Computed values

- ordered HfSe1.5Te0.5 (P2/m), neutral point defect V_Se (site 3 of 3), 24-atom cell, from the pure elements: r2SCAN+D3(BJ) defect formation energy 4.31 eV
- Pd6Sn2Te (P-62m), neutral Sn vacancy, 27-atom cell, from the pure elements: r2SCAN+SOC (remark: doubtful) defect formation energy 1.94 eV
- SrAuP (I-4m2), neutral P vacancy, 30-atom cell, from the pure elements: HSE06 (remark: doubtful: it includes the strain energy of another functional's geometry) defect formation energy 1.70 eV
- Ca2PtAl3 (P63/mmc), neutral Ca vacancy, 36-atom cell, from the pure elements: HSE06 (remark: doubtful: it includes the strain energy of another functional's geometry) defect formation energy 2.01 eV
- FeIrO4 (I41md), neutral point defect V_Fe, 24-atom cell, from the pure elements: PBEsol (remark: doubtful) defect formation energy 4.82 eV
- TiPt (P4/mmm), neutral point defect O_i, 32-atom cell, Ti-rich: r²SCAN defect formation energy -2.95 eV
- La2Pd5Ge2 (P4/mmm), neutral Ge-on-Pd antisite (14-fold site), 36-atom cell, from the pure elements: HSE06 (remark: doubtful: it includes the strain energy of another functional's geometry) defect formation energy 0.93 eV
- La2PdCu3Ge4 (P-4m2), neutral point defect Cu_La, 30-atom cell, from the pure elements: SOGGA (remark: doubtful: it includes the strain energy of another functional's geometry) defect formation energy 4.95 eV
- In4GaAl2As7 (R3m), neutral point defect As_In (site 2 of 4), 42-atom cell, from the pure elements: r2SCAN+D4 (remark: doubtful: it includes the strain energy of another functional's geometry) defect formation energy 2.03 eV
- Hf2Al2Si2C5 (R3m), neutral point defect Si_Al (3-fold site), 44-atom cell, from the pure elements: r²SCAN defect formation energy 1.74 eV
- CuInGa4Se8 (P-42m), neutral point defect Ga_i, 28-atom cell, from the pure elements: r²SCAN defect formation energy 2.31 eV
- InAl2PSb2 (P3m1), neutral point defect Al_P, 54-atom cell, from the pure elements: r²SCAN defect formation energy 2.20 eV
- In5AlAs6 (P31m), neutral point defect V_As (site 1 of 3), 36-atom cell, from the pure elements: PET-OMat-S (machine-learned potential) defect formation energy 2.55 eV
- K2AuAsS4 (P21/m), neutral point defect S_Au, 32-atom cell, from the pure elements: PBEsol defect formation energy 0.86 eV
- ordered YHf0.5Zr0.5N2 (P2/m), neutral point defect Hf_Zr, 64-atom cell, from the pure elements: r²SCAN defect formation energy -0.02 eV
- ordered Ge0.75Si0.25C (P-6m2), neutral point defect V_Si, 32-atom cell, from the pure elements: rVV10 defect formation energy 7.26 eV
- TaSiC2 (P-4m2), neutral point defect C_Si, 32-atom cell, from the pure elements: r2SCAN-L (remark: doubtful: it includes the strain energy of another functional's geometry) defect formation energy 4.28 eV
- Zr2TaSnSe8, neutral point defect Ta_Zr (site 1 of 2) in a sheet, 36-atom cell, from the pure elements: PBEsol defect formation energy 1.60 eV
- oxide argyrodite Li6PO5Br, neutral point defect O_i, 52-atom cell, from the pure elements: PBEsol (remark: doubtful: the run may have ended in a false, metastable or unconverged electronic or spin state) defect formation energy 4.49 eV
- BaAlGe (P-6m2), neutral point defect V_Al, 24-atom cell, from the pure elements: PET-MAD-S 1.6 (machine-learned potential) defect formation energy 0.89 eV
- In7P3AsSb3 (Cm), neutral point defect V_In (site 5 of 7), 42-atom cell, from the pure elements: TM (remark: doubtful: it includes the strain energy of another functional's geometry) defect formation energy 1.58 eV
- ScAgZn2 (Fm-3m), neutral point defect V_Sc, 32-atom cell, from the pure elements: r2SCAN-L (remark: doubtful: it includes the strain energy of another functional's geometry) defect formation energy 1.04 eV
- SrMnNiGe2 (I-4m2), neutral point defect Sr_i, 25-atom cell, from the pure elements: MACE-MPA-0 (machine-learned potential) defect formation energy 4.29 eV
- Mg4CdTe5 (R3m), neutral Te vacancy (site 1 of 5), 30-atom cell, from the pure elements: r²SCAN defect formation energy 3.59 eV
- TaTi4C5 (I4/m), neutral point defect V_C (next to 2 Ta and 4 Ti), 30-atom cell, from the pure elements: PET-OMAD-S (machine-learned potential) defect formation energy 1.08 eV
- Sc4S3 (Cmmm), neutral point defect V_Sc (4-fold site), 28-atom cell, Sc-rich: r2SCAN+D3(BJ) defect formation energy 1.96 eV
- La2Pt4NiGa3 (P-4m2), neutral point defect V_Ga (5-fold site), 30-atom cell, from the pure elements: MACE-MPA-0 (machine-learned potential) defect formation energy 1.64 eV
- MnIr4Ga3 (I4/mmm), neutral point defect V_Mn, 32-atom cell, from the pure elements: r²SCAN (remark: doubtful) defect formation energy 1.96 eV
- ordered In0.125Ga0.75Al0.125N (P-4m2), neutral point defect In_Ga (site 1 of 2), 32-atom cell, from the pure elements: HSE06 (remark: doubtful: it includes the strain energy of another functional's geometry) defect formation energy 1.55 eV
- Ta15Ru (Pm-3m), neutral Ta vacancy (site 4 of 4), 32-atom cell, Ru-rich: r²SCAN defect formation energy 3.21 eV
- CaMg2Cu2 (I4/mmm), neutral point defect Ca_Cu, 25-atom cell, from the pure elements: OFR2 (remark: doubtful: it includes the strain energy of another functional's geometry) defect formation energy 1.51 eV
- ScZrZn2 (Fm-3m), neutral Sc vacancy, 32-atom cell, from the pure elements: r2SCAN+SOC defect formation energy 2.55 eV